According to r²SCAN, the (11-20) surface of AlGa4P5 [No. 160] (5.8-Å-thick slab) has a mean distance to the nearest neighbour of 2.333 Å, a distance between the film's outermost nuclei of 4.256 Å and a shortest distance between two atoms of 2.311 Å.

According to r²SCAN, the (10-10) surface of Ag5Al [No. 189] (8.6-Å-thick slab) has a mean distance to the nearest neighbour of 2.756 Å, a distance between the film's outermost nuclei of 7.101 Å and a shortest distance between two atoms of 2.694 Å.

According to r²SCAN+rVV10, a two-dimensional crystal of orthorhombic PdS2 [No. 61] (1-layer) has a mean distance to the nearest neighbour of 2.165 Å, a height between the outermost atoms of 1.295 Å, a lattice constant a of 5.404 Å and a lattice constant b of 5.522 Å.

At the GGA-PBEsol level, the (1 0 0) surface of ErPt [No. 62] (3.5-Å-thick slab) shows a mean distance to the nearest neighbour of 2.751 Å, a distance between the film's outermost nuclei of 2.232 Å and a shortest distance between two atoms of 2.751 Å.